Simulation summary

formula; system; method; remark; result
isolated system of one neutral sulfur atom and one neutral vanadium atom; lowest-lying state found, measured from the free-atom dissociation limit; scalar-relativistic Hartree-Fock; not checked against measurements; "V(r = 0.5 Å) 799.6 eV; V(r = 0.6 Å) 477.6 eV; V(r = 0.7 Å) 301.3 eV; V(r = 0.8 Å) 185.1 eV; V(r = 0.9 Å) 112.5 eV; V(r = 1 Å) 70.87 eV"
isolated system of one neutral bromine atom and one neutral niobium atom; lowest-lying state found, measured from the free-atom dissociation limit; scalar-relativistic CCSD(T); "not checked against measurements; less sure, as one determinant describes the pair poorly"; V(r = 1.8 Å) 2.416 eV
isolated system of one neutral strontium atom and one neutral lanthanum atom; lowest-lying state found, measured from the free-atom dissociation limit; scalar-relativistic CCSD(T); not checked against measurements; "V(r = 1.6 Å) 32.81 eV; V(r = 1.8 Å) 16.60 eV; V(r = 2 Å) 8.369 eV; V(r = 2.2 Å) 4.269 eV"
isolated system of one neutral iron atom and one neutral hafnium atom; lowest-lying state found, measured from the free-atom dissociation limit; scalar-relativistic MP2; not checked against measurements; "V(r = 0.3 Å) 10262.1 eV; V(r = 0.35 Å) 6806.9 eV; V(r = 0.4 Å) 4595.2 eV; V(r = 0.8 Å) 361.2 eV; V(r = 0.9 Å) 201.7 eV"
an isolated pair of neutral B and Nb atoms; lowest electronic state found, relative to the separate atoms; scalar-relativistic MP2; not checked against measurements; "V(r = 0.4 Å) 856.1 eV; V(r = 0.45 Å) 618.4 eV; V(r = 0.5 Å) 457.9 eV; V(r = 0.6 Å) 266.0 eV; V(r = 0.7 Å) 160.1 eV; V(r = 0.8 Å) 95.89 eV"
isolated system of one neutral hydrogen atom and one neutral nickel atom; lowest-lying state found, measured from the free-atom dissociation limit; scalar-relativistic PBE0; not checked against measurements; "V(r = 0.6 Å) 30.04 eV; V(r = 0.7 Å) 16.01 eV; V(r = 0.8 Å) 8.087 eV; V(r = 0.9 Å) 3.381 eV; V(r = 1 Å) 0.546 eV; V(r = 1.1 Å) -1.140 eV"
isolated system of one neutral indium atom and one neutral osmium atom; lowest-lying state found, measured from the free-atom dissociation limit; scalar-relativistic Hartree-Fock; not checked against measurements; "V(r = 0.4 Å) 8220.8 eV; V(r = 0.45 Å) 5689.9 eV; V(r = 0.5 Å) 4062.4 eV; V(r = 0.6 Å) 2225.3 eV; V(r = 0.7 Å) 1277.7 eV; V(r = 0.8 Å) 750.3 eV"
isolated system of one neutral molybdenum atom and one neutral lutetium atom; lowest-lying state found, measured from the free-atom dissociation limit; scalar-relativistic LDA; not checked against measurements; "V(r = 1.4 Å) 25.93 eV; V(r = 1.5 Å) 14.24 eV; V(r = 1.6 Å) 7.136 eV; V(r = 1.8 Å) 0.204 eV; V(r = 2 Å) -2.186 eV; V(r = 2.2 Å) -2.773 eV"
homonuclear pair of neutral yttrium atoms in isolation; lowest-lying state found, measured from the free-atom dissociation limit; scalar-relativistic LDA; not checked against measurements; "V(r = 2.2 Å) -1.081 eV; V(r = 2.4 Å) -1.641 eV; V(r = 2.6 Å) -1.931 eV"
isolated system of one neutral argon atom and one neutral lutetium atom; lowest-lying state found, measured from the free-atom dissociation limit; scalar-relativistic CCSD(T); not checked against measurements; "V(r = 0.45 Å) 2416.3 eV; V(r = 0.5 Å) 1723.6 eV; V(r = 0.6 Å) 937.7 eV; V(r = 0.7 Å) 553.9 eV; V(r = 0.8 Å) 341.6 eV; V(r = 0.9 Å) 214.9 eV"
isolated system of one neutral niobium atom and one neutral osmium atom; lowest-lying state found, measured from the free-atom dissociation limit; scalar-relativistic r2SCAN; not checked against measurements; "V(r = 0.8 Å) 635.7 eV; V(r = 0.9 Å) 375.4 eV; V(r = 1 Å) 222.6 eV"
an isolated pair of neutral Y and Ta atoms; lowest electronic state found, relative to the separate atoms; scalar-relativistic CCSD(T); "not checked against measurements; lacks spin-orbit coupling, which matters here"; "V(r = 1.8 Å) 3.688 eV; V(r = 2 Å) -0.012 eV"